Calculated properties

Crystal  Space group  Case  Method  Remark  Result
amorphous phase of In₂O₃  -  reaction In-O + NH3 → In-NH2 + H-O of one molecule with one In-O bond, 2.15 Å bond (low-product choice), In attacked with 6 O neighbours, leaving O with 4 In neighbours at 95°, 103° and 124° to the bond  rev-vdW-DF2 on r²SCAN+rVV10 geometries  barely checked against measurements; a learned potential made the glass; other bonds change too; probably about 0.2 eV too low, to judge by coupled cluster on molecules; the search is unsure in glasses with a metal; leaves out any barrier to the bond's final parting  transition-state energy relative to the gas-phase molecule and pristine glass 2.05 eV; barrier height from the molecule's lowest-energy configuration adjacent to the bond 0.89 eV
O-doped layered hexagonal AlN, held flat, with O on 6.25% of anion sites and 2.08% of cation sites vacant for compensation  -  clamped to the wurtzite phase's (0001) plane at -1% biaxial strain, Al47N45O3 cell  r²SCAN  not checked against measurements  a 3.077 Å; c-axis lattice parameter 4.453 Å
HI adsorbed on the Ru(0001) surface precovered with 5.9 × 10^14 Cl atoms/cm²  -  surface cell area 1.02 nm²  r²SCAN+rVV10//rev-vdW-DF2  the same calculation in rev-vdW-DF2 missed its lab check on clean surfaces  Ead (negative = bound) -0.98 eV
m-hafnia  -  nickel interstitial defect (Niᵢ), total spin moment of 1 μB in the -1 charge state and 0 μB in the -2 charge state  HSE06  one charge is never the lowest (negative U); a lower electronic state was found; such values missed their lab check  Franck–Condon shift dFC in charge state -1, from the geometry of charge state -2 1.77 eV; Franck–Condon shift dFC in charge state -2, from the geometry of charge state -1 1.31 eV
the aqueous cleavage of the Si-N bond of Si(NHSiH3)F2-NHSiH3 (a cluster model of silicon nitride) by H2PO4⁻  -  3 further explicit waters, etchant at 1 mol/L, associative path  r²SCAN-D4/SMD//B3LYP-D4  this method missed its lab check  Gibbs free energy of the product complex relative to the separated reactants at 25 °C -42.8 kJ mol⁻¹
gas-phase ion-pair formation e⁻ + NbCl5(OMe2) → NbCl5⁻ + Me2O⁺ + e⁻  -  -  r²SCAN-D4//ωB97X-D3(BJ)  not checked against measurements  thermochemical threshold Eth(0 K) 7.23 eV
boron nitride  -  recoiling B atom, h-BN structure, bonded to 3 N, 192-atom cell, 0 K, r2SCAN+rVV10 lattice parameters, PKA direction [-0.54 -0.46 1 0.4] in four-index notation, 43° off-bond, 0.8 Å impact parameter on the B atom 5.0 Å ahead  r²SCAN molecular dynamics  not checked against measurements; from the kinematics of one head-on collision with a free atom  minimum incident H ion energy to transfer the threshold displacement energy (any surviving defect) 99.7 eV; minimum incident He ion energy to transfer the threshold displacement energy (any surviving defect) 39.4 eV; minimum incident B ion energy to transfer the threshold displacement energy (any surviving defect) 31.1 eV; minimum incident F ion energy to transfer the threshold displacement energy (any surviving defect) 33.6 eV; minimum incident Ar ion energy to transfer the threshold displacement energy (any surviving defect) 46.4 eV; minimum incident As ion energy to transfer the threshold displacement energy (any surviving defect) 70.6 eV
chlorinated rutile TiO2(110), with 2.6 terminal Cl and 2.6 bridging Cl per nm²  -  O atom (bonded to Ru, and to Ti of the surface; one of 2 alike) of intact adsorbed RuO4, surface coverage 0.87 nm⁻²  r²SCAN+rVV10  -  d_O-Ru 1.71 Å; O(adsorbate)-Ti(surface) bond distance 2.28 Å; z coordinate relative to the highest non-hydrogen atom of the slab without adsorbate -0.4 Å
amorphous Ga-Zn oxide (Ga:Zn = 5:1)  -  Ga atom (bonded to 4 O; 3.09 Å from the defect) at an O vacancy (charge +2; the missing O was bonded to 3 Ga; nearest metals Ga at 2.2 Å, Ga at 2.5 Å, Ga at 2.6 Å, Ga at 3.1 Å and Zn at 3.1 Å)  r²SCAN  such values missed their lab check; a learned potential made the glass  nuclear quadrupole coupling constant C_Q of ⁷¹Ga 13.6 MHz; EFG tensor asymmetry 0.40
amorphous InGaO_x (In/Ga = 2/1)  -  In atom (bonded to 6 O; 3.34 Å from the defect) at interstitial H (charge -1; as H on metal; nearest metals In at 1.9 Å, In at 1.9 Å, Ga at 2.3 Å, In at 3.2 Å and Ga at 3.3 Å)  HSE06 on r²SCAN geometries  such values missed their lab check, which had only other elements; a learned potential made the glass; usually not the lowest form at this charge  quadrupole coupling constant C_Q of ¹¹⁵In 179 MHz
3C-SiC  F-43m  vanadium (V, which isn't a vacancy) on Si's site, net spin 1 μB at charge 0 and 2 μB at charge -1  HISS  from an extrapolated curve; such barriers missed their lab check, and real ones can be far lower  classical hole-capture energy barrier from the crossing of the configuration-coordinate curves, initial charge -1 1.96 eV
gas-phase formation of In(CH₃)(OH)₂ and CH₄ from In(CH₃)₂(OH) and H₂O by protonolysis  -  -  PW6B95-D3(BJ)//ωB97X-D3(BJ)  -  ΔrH(298 K) -55.7 kJ mol⁻¹
gas-phase DEA channel LaCl₃(thf) + e⁻ → LaCl₂(thf)⁻ (weakly bound fragment complex) + Cl  -  thf: tetrahydrofuran  B2GP-PLYP-D3(BJ)//ωB97X-D3(BJ)  not checked against measurements  thermochemical threshold Eth(0 K) 5.22 eV
amorphous InGaZnO_x (In/Ga/Zn molar ratio 3/2/1)  -  O atom (bonded to 2 Ga and 1 Zn; 3.00 Å from the defect) at an O vacancy (charge 0; the missing O was bonded to 1 In, 1 Ga and 2 Zn; nearest metals In at 1.7 Å, Zn at 1.9 Å, Zn at 2.2 Å, Ga at 2.6 Å and In at 3.6 Å)  LAK on r²SCAN geometries  such values missed their lab check; a learned potential made the glass; includes a lasting rearrangement of the glass  oxygen-17 quadrupolar coupling C_Q 5.55 MHz
rhombohedral Bi2Se3  R-3m  Cu on Bi's site  DD-RSH-CAM  -  shortest Cu–Se bond length, q = -1 2.57 Å; displacement of Cu from the lattice site in charge state -1 0.17 Å; shortest Cu–Se bond length, q = -2 2.44 Å; displacement of Cu from the lattice site in charge state -2 1.10 Å
α-cristobalite SiO₂(101) terminated by 4.9 non-geminal single silanol groups per nm²  -  reaction O-Ti(C5H5)(NMe2)2* + O3 → O-Ti(NMe2)2(C5H5O3)* (oxidant's insertion; following O-H* + TiCp(NMe2)3 → O-Ti(C5H5)(NMe2)2* + HNMe2; the grafted Ti is bonded to one O of the surface), 1.63 nm² surface cell  transition-state theory on rev-vdW-DF2//r²SCAN+rVV10  not checked against measurements; a higher saddle may lie on the way; an electron probably moves on adsorption; one determinant describes ozone poorly; the surface has already gained unpaired spins  log10 of the rate coefficient in s⁻¹ for crossing the barrier out of the adsorbed state at 100 °C 3.0; log10 of the rate coefficient in s⁻¹ for crossing the barrier out of the adsorbed state at 200 °C 4.9; log10 of the rate coefficient in s⁻¹ for crossing the barrier out of the adsorbed state at 300 °C 6.2; log10 of the rate coefficient in s⁻¹ for crossing the barrier out of the adsorbed state at 400 °C 7.0